3C-silicon carbide (space group F-43m, No. 216), Y substitutional on C (YC), best-case growth conditions for incorporation, μ_Y = -1.62 eV and μ_C = -0.4 eV with the elemental standard states as zero
functional: r²SCAN with HSE06 band edges
remark: not converged with the cell's size; an unsure finite-size correction; not checked against measurements
defect formation energy ΔH_D,q (q = +4, E_F = E_V): 6.48 eV
defect formation energy ΔH_D,q (q = +3, E_F = E_V): 6.84 eV

alpha-quartz silica (space group P3_221, No. 154), Sb substitutional on Si (SbSi), charge +1, atom: O with 1 Si at 1.67 Å and 1 Sb at 1.85 Å, 1.9 Å from the defect
functional: r²SCAN
ground-state Bader charge of O: -1.36 e
shift in the QTAIM atomic charge of O from its value in the defect-free crystal: 0.26 e

conversion of [Si(OH)4] to [Si(C6H6O7)(OH)2(H2O)] in water with uptake of C6H8O7 and release of H2O, ligand, in any protonation state: citrate
functional: PBE0-D3(BJ)/SMD//B3LYP-D4 with no outer waters
remark: not checked against measurements, and ωB97M-V/SMD's mean absolute error on binding constants is 8.1 log units
decimal logarithm of the equilibrium constant K at 25 °C: -3.1

bare (110) face of molybdenum, reaction ZnEt2 → C4H9Zn* + H* (by C-H scission; ZnEt2 = diethylzinc) at a full inhibitor layer of (dimethylamino)trimethylsilane (bound by SiMe3(NMe2) → SiC5H14N* + ½ H2; 2.0 per nm²), A = 1.54 nm², P = 10 Pa
functional: transition-state theory on rev-vdW-DF2//r²SCAN+rVV10
remark: not checked against measurements; an unconfirmed saddle; other bonds change too; the inhibitors move aside, over an unknown barrier; with estimated vibrations
log10 of the rate constant of the reverse reaction in s⁻¹ at 250 °C: -6.4